Computed values

K<sub>2</sub>Ca<sub>4</sub>Si<sub>8</sub>O<sub>21</sub> [P-1, No. 2] by r²SCAN => heat of formation -3.1 eV atom⁻¹
TcBr3 [Pmmn] by r2SCAN+rVV10 => heat of formation -0.5 eV atom⁻¹
Ba2AlPaO6 [Fm-3m] by r²SCAN => heat of formation -3.5 eV atom⁻¹
KMo5Se2S8 [P-1] by revTPSS => heat of formation -0.8 eV atom⁻¹
CuMgScS<sub>3</sub> [R3m, No. 160] by r²SCAN => heat of formation -1.5 eV atom⁻¹
ScGaS3 [Cmc21] by r2SCAN+rVV10 => heat of formation -1.5 eV atom⁻¹
K<sub>2</sub>PtO<sub>4</sub> [I4/mmm, No. 139] by r²SCAN => heat of formation -0.9 eV atom⁻¹
Er<sub>6</sub>PtI<sub>10</sub> [P-1, No. 2] by r2SCAN+rVV10 => heat of formation -1.5 eV atom⁻¹